DFT (r2SCAN) run on TiPtZn₂ [F4̄3m] finished: theoretical VBM–CBM gap = 0.00 eV
hybrid DFT (HSE06) run on BaMn₂P₂ [I4/mmm] finished: theoretical VBM–CBM gap = 1.03 eV
r²SCANh run on RbZnP [P6₃/mmc] finished: theoretical VBM–CBM gap = 1.55 eV
DFT (r2SCAN) run on CsInS₂ [I4̄2d] finished: theoretical VBM–CBM gap = 2.40 eV
DFT (r2SCAN) run on BaZnB₂O₅ [C2] finished: theoretical VBM–CBM gap = 4.17 eV
DFT (r2SCAN) run on MgB2N2 [R-3m] finished: theoretical VBM–CBM gap = 2.36 eV
r²SCAN+rVV10 run on CaInI3 [Cmcm] finished: theoretical VBM–CBM gap = 3.09 eV
r²SCAN+D4 run on Bi₂ZnTe₄ [C2] finished: theoretical VBM–CBM gap = 0.13 eV